Formula & Space group & System & Method & Remark & Result \\
\hline
In4GaPSb4 & Cm & -1% biaxial strain in the (010) plane & DFT-PBE & - & E$_{strain}$ 2.100 meV/atom; mean biaxial stress (tension positive) -0.871 GPa \\
Al$_{2}$InSc$_{3}$N$_{6}$ & C2 & [001] axis strained uniaxially by -3% & PET-OMat-S (machine-learned potential) & - & E$_{strain}$ 10.89 meV/atom; uniaxial stress (tension positive) -11.08 GPa \\
Co$_{7}$Mo$_{3}$Ti$_{3}$ & R3m & biaxially strained by -1.5% in the (11$\bar{2}$0) plane & DFT-PBEsol & doubtful & E$_{strain}$ 8.792 meV/atom \\
aluminium nitride & - & [11$\bar{2}$0] axis strained uniaxially by +3.6% & DFT-PBE & - & E$_{strain}$ 12.69 meV/atom; uniaxial stress (tension positive) 10.51 GPa \\